| Formula | Space group | Method | Remark | Highest zone-center phonon [cm-1] |
|---|---|---|---|---|
| cubic FrCsPb2F6 | Fm-3m | DFT (r2SCAN) | without LO-TO splitting | 426 |